First-principles data

americium oxybromide, 2D sheet, isotropic in-plane strain of +2.25%
functional: DFT-r2SCAN
remark: doubtful; without LO-TO splitting
highest phonon wavenumber at q = 0 (without LO–TO splitting): 441 1/cm

trigonal Co4 Cu1 Ni1 (P3m1)
functional: DFT-r2SCAN
a-axis lattice constant: 2.470 Å
lattice parameter c: 12.29 Å
D_calc: 9.159 g/cc
avg. NN distance r_NN: 2.457 Å

tetragonal Fe1 Ni1 Pd2 (P4/mmm), (001) in-plane biaxial strain of +2%
functional: MACE-MPA-0 (machine-learned potential)
strain energy per atom: 6.059 meV atom⁻¹
average in-plane stress (tensile positive): 3.484 GPa

orthorhombic Mo1 Si1 Zr1 (Pnma)
functional: PET-OMat-S (machine-learned potential)
average volume per atom: 17.0 Å³/atom

rhombohedral C6 F15 P1 (R3̄), at 4.5 GPa
functional: MGGAC
calculated smallest valence-to-conduction band gap at the same k-point: 5.541 eV

tetragonal B2 Ca2 O7 Si1 (P4̄2₁m), uniaxial strain ε = +2% along [100]
functional: DFT-HSE06
calculated smallest valence-to-conduction band gap at the same k-point: 7.727 eV

RuNi3Ge2Si2 (Amm2), -2% uniaxial strain along [010]
functional: DFT-PBEsol
calculated bandgap: 0.00 eV

monoclinic Al6 As2 P1 Sb3 (Cm)
functional: PET-MAD-S 1.6 (machine-learned potential)
minimum optical phonon frequency ω_min at the Γ point (imaginary modes negative): 49.19 1/cm

Cs2CuAuC4 (P4/mmm)
functional: DFT-r2SCAN
average electron effective mass: 0.41 m0

trigonal Al3 Co4 Ni2 (P3̄m1), same cell size and shape as Ti₂Co₄Al₃
functional: DFT-HSE06
magnetic moment per atom: 0.91 μB per atom

hexagonal Cl2 H1 Y1 (P6₃/mmc), uniaxial strain ε = -0.5% along [11̄00]
functional: r2SCAN+D3(BJ)
a-axis lattice constant: 3.715 Å
lattice parameter c: 13.00 Å
D_calc: 3.426 g/cc
avg. NN distance r_NN: 2.455 Å
shortest bond length from Y to its first coordination sphere: 2.143 Å
longest Y–X distance (X = first-shell neighbor): 2.151 Å

trigonal mercuric oxide (P3₂21), uniaxial strain ε = -1% along [112̄0]
functional: r2SCAN+D3(BJ)
remark: doubtful
directionally averaged hole effective mass (harmonic mean): 1.533 m0

monoclinic F3 H1 (P2₁/m)
functional: rev-vdW-DF2
median optical excitation energy: 9.622 eV

CuAl3P2Te2 (P-4m2)
functional: vdW-DF-cx
minimum optical phonon frequency ω_min at the Γ point (imaginary modes negative): 46.72 1/cm

cubic strontium sulfide (Pm3̄m), at 3 GPa
functional: DFT-HSE06
calculated smallest valence-to-conduction band gap at the same k-point: 2.842 eV
directionally averaged hole effective mass (harmonic mean): 0.408 m0
experimental value: SrS (NaCl type, Fm-3m) at ambient pressure: smallest direct gap 4.83 eV (single crystal, 2 K, direct gap at X point)

rhombohedral Ge2 Li1 (R3̄m)
functional: PET-OMat-S (machine-learned potential)
isotropic shear modulus μ (Hill approximation): 23.95 GPa
Hill-averaged Young's modulus: 56.43 GPa
elastic stiffness coefficient c11: 88.39 GPa
elastic stiffness coefficient c12: 22.13 GPa
elastic stiffness coefficient c13: 1.72 GPa
elastic stiffness coefficient c33: 51.10 GPa